1. the aqueous oxidation of the Si-H bond of Si(AsH2)(SiH3)(OH)-H (a cluster model of silicon with arsenic) by HO2⁻, 3 further explicit waters, etchant at 1 mol/L, multistep oxidation: ωB97M-V/C-PCM//B3LYP-D4 (remark: this method missed its lab check; probably too high, as this functional overestimates saddles with a long O-O bond) Gibbs energy at 25 °C of the 2nd TS (forming bond H–O, breaking bonds Si–H and O–O) minus that of the separated reactants 51.6 kJ mol⁻¹
2. aqueous YF2(H2O)-OY(OH)2(H2O) + HF reaction (Y–O cleavage, Y2O3 cluster model), 3 extra explicit H2O, [etchant] = 1 M, incoming ligand coordinates to the metal first: ωB97M-V/SMD//B3LYP-D4 (remark: this method missed its lab check; in ωB97M-V/SMD it lies below a neighboring minimum, so is no barrier from that side; includes the metal's uptake of water; the metal may hold too few waters; forms with a further bridge, which can be much lower, were left out) Gibbs free energy of TS2 (2 H transfers) relative to the separated reactants at 25 °C -86.2 kJ mol⁻¹
3. breaking of the Si–C bond in Si(CH2SiH3)2(OH)-CH2SiH3 (model cluster for SiC or SiCO) by aqueous HF, extra explicit H2O: 3, etchant: 1 mol/L, mechanism: dissociative: ωB97M-V/C-PCM//B3LYP-D4 (remark: this method missed its lab check; no saddle was found, so a constrained structure stands in for it; in ωB97M-V/SMD it lies below a neighboring minimum, so is no barrier from that side) Gibbs free energy of TS2 (Si–C bond cleavage with H transfer) relative to the separated reactants at 25 °C 140.8 kJ mol⁻¹
4. wet-etch step in which aqueous NH2OH, reacting through its O, breaks the Mo-O bond of MoO2(OH)-OMoO2OH (cluster model for MoO3), 3 extra explicit H2O, [etchant] = 1 M, incoming ligand coordinates to the metal first: r2SCAN-D4/SMD//B3LYP-D4 (remark: this method missed its lab check; in ωB97M-V/SMD it lies below a neighboring minimum, so is no barrier from that side; includes the metal's uptake of water; the metal may hold too few waters; forms with a further bridge, which can be much lower, were left out) free energy of the second transition state (Mo–O bond breaking and hydrogen transfer) with respect to the isolated reactants at 25 °C -4.0 kJ mol⁻¹
5. the aqueous cleavage of the Si-O bond of Si(OH)3-OSiH3 (a cluster model of SiO2) by HF with H3PO4, 3 further explicit waters, etchant at 1 mol/L, its parts already together, associative path: ωB97M-V/SMD//B3LYP-D4 (remark: this method missed its lab check; in ωB97M-V/SMD it lies below a neighboring minimum, so is no barrier from that side) Gibbs energy ΔG of transition state 2 (transfer of hydrogen) relative to the infinitely separated reactants at 25 °C 40.4 kJ mol⁻¹, G_rel of the 3rd TS (Si-O bond-breaking step, T = 25 °C, zero at isolated reactants) 35.3 kJ mol⁻¹
6. the aqueous cleavage of the Si-Si bond of SiH(OSiH3)2-SiH3 (a cluster model of silicon's native oxide) by F⁻, 3 further explicit waters, etchant at 1 mol/L, associative path: PBE0-D3(BJ)/SMD//B3LYP-D4 (remark: this method missed its lab check; no saddle was found, so a constrained structure stands in for it) Gibbs free energy ΔG at 25 °C of the second transition state, in which the Si–Si bond breaks, referenced to infinitely separated reactants 59.7 kJ mol⁻¹
7. wet-etch step in which aqueous F⁻ together with NH4⁺ breaks the Si-O bond of Si(OSiH3)3-OH (cluster model for SiO2), with 3 extra water molecules treated explicitly, 1 mol L⁻¹ preassembled etchant, via an associative pathway: ωB97M-V/SMD//B3LYP-D4 (remark: this method missed its lab check; in ωB97M-V/SMD it lies below a neighboring minimum, so is no barrier from that side; a structure keeps a stray imaginary mode) Gibbs energy ΔG of transition state 2 (transfer of hydrogen) relative to the infinitely separated reactants at 25 °C 42.7 kJ mol⁻¹
8. H3O⁺-mediated In–Sb bond hydrolysis in InCl2(H2O)–SbH2 (InSb cluster model) in aqueous solution, with 3 extra water molecules treated explicitly, 1 mol L⁻¹ etchant, via hydrolysis: ωB97M-V/C-PCM//B3LYP-D4 (remark: this method missed its lab check; no saddle was found, so a constrained structure stands in for it; includes the metal's uptake of water; the metal may hold too few waters) Gibbs energy of the In–Sb cleavage transition state (TS2) at 25 °C measured from the reactants at infinite separation 65.1 kJ mol⁻¹
9. aqueous HF + HCl etch step that breaks the Si-O bond of the SiO2 model cluster Si(OH)2F-OSi(OH)3, with 3 extra water molecules treated explicitly, 1 mol L⁻¹ preassembled etchant, via an associative pathway: PBE0-D3(BJ)/SMD//B3LYP-D4 (remark: this method missed its lab check; in ωB97M-V/SMD it lies below a neighboring minimum, so is no barrier from that side) Gibbs energy ΔG of transition state 2 (transfer of hydrogen) relative to the infinitely separated reactants at 25 °C 20.5 kJ mol⁻¹
10. aqueous cleavage of the Si-Si bond of Si(AsH2)(SiH3)(OH)-SiH3 (a cluster model of silicon with arsenic) by water, extra explicit H2O: 3, medium: pure water, mechanism: direct with no adduct: PBE0-D3(BJ)/SMD//B3LYP-D4 (remark: this method missed its lab check; in ωB97M-V/SMD it lies below a neighboring minimum, so is no barrier from that side) Gibbs free energy of TS2 (3 H transfers) relative to the separated reactants at 25 °C 86.3 kJ mol⁻¹
11. aqueous cleavage of the Si-O bond of Si(CH3)3-OSiH3 (a cluster model of a low-k organosilicate) by acetic acid, microsolvated by 3 extra waters, 1 mol/L etchant, associative route: ωB97M-V/C-PCM//B3LYP-D4 (remark: this method missed its lab check; in ωB97M-V/SMD it lies below a neighboring minimum, so is no barrier from that side) free energy of the second transition state (Si–O bond breaking and hydrogen transfer) with respect to the isolated reactants at 25 °C 119.3 kJ mol⁻¹
12. Si–Si bond cleavage in the SiGe cluster model SiH2(OH)-Si(GeH3)3 by OH⁻ in aqueous solution, microsolvated by 3 extra waters, 1 mol/L etchant, associative route: PBE0-D3(BJ)/SMD//B3LYP-D4 (remark: this method missed its lab check; in ωB97M-V/SMD it lies below a neighboring minimum, so is no barrier from that side) Gibbs free energy ΔG at 25 °C of the second transition state, in which the Si–Si bond breaks, referenced to infinitely separated reactants 16.2 kJ mol⁻¹
13. P–O bond cleavage by H2O in the PSG cluster model PO(OH)2-OSi(OH)3 in aqueous solution, pure water, 3 explicit water molecules added, via the associative pathway: LC-ωPBE-D3(BJ)/SMD//B3LYP-D4 (remark: this method missed its lab check; in ωB97M-V/SMD it lies below a neighboring minimum, so is no barrier from that side) Gibbs energy ΔG of transition state 2 (transfer of hydrogen) relative to the infinitely separated reactants at 25 °C 90.6 kJ mol⁻¹
14. cleavage of the Si–Cl bond in Si(SiH3)3–Cl (a cluster model of halogen-etched silicon) by H3PO4 in aqueous solution, microsolvated by 3 extra waters, 1 mol/L etchant, associative route: LC-ωPBE-D3(BJ)/SMD//B3LYP-D4 (remark: this method missed its lab check; no saddle was found, so a constrained structure stands in for it) Gibbs energy of the Si–Cl cleavage transition state (TS2) at 25 °C measured from the reactants at infinite separation 73.4 kJ mol⁻¹
15. the aqueous cleavage of the Si-N bond of Si(NH2)3-N(SiH3)2 (a cluster model of silicon nitride) by H2F3⁻, 3 further explicit waters, etchant at 1 mol/L, associative path: PBE0-D3(BJ)/SMD//B3LYP-D4 (remark: this method missed its lab check; in ωB97M-V/SMD it lies below a neighboring minimum, so is no barrier from that side) Gibbs energy ΔG of transition state 2 (transfer of hydrogen) relative to the infinitely separated reactants at 25 °C 3.3 kJ mol⁻¹
16. cleavage of the Ge–O bond by H2O2 (O–O bond retained) in water for the GeF3-OGe(OH)3 cluster model of GeO2, microsolvated by 3 extra waters, 1 mol/L etchant, associative route: ωB97M-V/SMD//B3LYP-D4 (remark: this method missed its lab check; in ωB97M-V/SMD it lies below a neighboring minimum, so is no barrier from that side) Gibbs energy ΔG of transition state 2 (transfer of hydrogen) relative to the infinitely separated reactants at 25 °C -5.2 kJ mol⁻¹, fourth transition-state free energy with respect to infinitely separated reactants (hydrogen transfer, 25 °C) -19.3 kJ mol⁻¹, TS5 Gibbs free energy w.r.t. reactants at infinite separation (H transfer, 25 °C) -19.3 kJ mol⁻¹